With DFT (r2SCAN), we obtain for ordered Sr$_{0.5}$Ca$_{1.5}$AuZn$_{3}$ (Pm) an average bond length from Ca to its 16 closest atoms of 3.372 Å and an average bond length from Sr to its 16 closest atoms of 3.417 Å.